Computed values

barium zinc uranium oxide (Ba2ZnUO6) (Fm-3m, #225) was studied in DFT-r2SCAN, where its bulk modulus equals 122 GPa.
Within DFT-r2SCAN, RhGeTe (Pbca, #61) is found to have a bulk modulus of 119 GPa.